1. beta-TaNO (P21/c), -0.8% biaxial strain in the (010) plane: PET-OMat-S (machine-learned potential) E(ε) − E(0) 1.944 meV per atom, direction-averaged in-plane stress σip (positive for tension) -3.558 GPa
2. aluminum orthotantalate (C2/m), +4.5% shear, axes [010] and [001]: PBE E(ε) − E(0) 5.419 meV per atom, tangential stress 3.190 GPa